alpha-cristobalite SiO2 (101) surface carrying 4.9 × 10¹⁴ single silanols/cm², band of the O-H stretch of weakly hydrogen-bonded OH bonded to Al and Si (one mode per cell) at the reacting site before the step Al-O-H* + HfCl4 → Al-O-HfCl3* + HCl (earlier: AlMe3 monomer binds at O-H and loses Me as CH4, then H2O replaces the grafted group's Me with OH, releasing CH4 (twice)), 1.6 nm² cell
functional: r2SCAN+rVV10
remark: such values missed their lab check in r2SCAN+rVV10; rough for a hydrogen-bonded group
anharmonic wavenumber estimated from a Morse potential: 3394 1/cm